DFT results

At the r2SCAN+rVV10 level, Pb-doped polar orthorhombic HfO$_{2}$ (Pca2₁) with Pb on 9.38% of cation sites and charge-compensating vacancies on 4.69% of O sites (unstressed, a single quasi-random Hf$_{29}$Pb$_{3}$O$_{61}$ supercell, uniform P reversal in which polar and spacer layers trade places) (remark: this method missed its lab check; real films switch at far lower fields) shows a theoretical intrinsic coercivity from the steepest slope of the polarization-reversal path, forward of 10.0 MV/cm and a theoretical intrinsic coercivity from the steepest slope of the polarization-reversal path, backward of 5.2 MV/cm.

According to PBEsol, polar orthorhombic (space group No. 29) Hf$_{0.5}$Zr$_{0.5}$O$_{2}$ co-substituted with Al (6.25% of cation sites) and Ce (3.12% of cation sites) plus compensating O-site vacancies (1.56% of O sites) (no applied stress, one quasirandom Zr$_{15}$Hf$_{14}$Al$_{2}$CeO$_{63}$ supercell, single-domain homogeneous reversal by way of the T phase (P4_2/nmc)) (remark: the same calculation in r2SCAN+rVV10 missed its lab check; the tetragonal structure is distorted; real films switch at far lower fields) has a theoretical intrinsic coercivity from the steepest slope of the polarization-reversal path, forward of 10.8 MV/cm and a theoretical intrinsic coercivity from the steepest slope of the polarization-reversal path, backward of 9.0 MV/cm.

According to LDA, polar orthorhombic (Pca21) HfO2 with Lu on 6.25% of the cation sites and Nb on 6.25% of the cation sites (stress-free, one quasi-random Hf28Lu2Nb2O64 cell, uniform polarization reversal through the tetragonal structure) (remark: the same calculation in r2SCAN+rVV10 missed its lab check; real films switch at far lower fields) has a theoretical intrinsic coercivity from the steepest slope of the polarization-reversal path, forward of 16.9 MV/cm and a theoretical intrinsic coercivity from the steepest slope of the polarization-reversal path, backward of 17.6 MV/cm.

At the r2SCAN+rVV10 level, Ba-doped polar orthorhombic HfO$_{2}$ (Pca2₁) with Ba on 3.12% of cation sites and charge-compensating vacancies on 1.56% of O sites ((001) film, -3% biaxial strain, Hf$_{31}$BaO$_{63}$ SQS cell, homogeneous polarization switching with polar and spacer layers interchanged) (remark: this method missed its lab check; real films switch at far lower fields) shows a theoretical intrinsic coercivity from the steepest slope of the polarization-reversal path, forward of 19.2 MV/cm and a theoretical intrinsic coercivity from the steepest slope of the polarization-reversal path, backward of 16.0 MV/cm.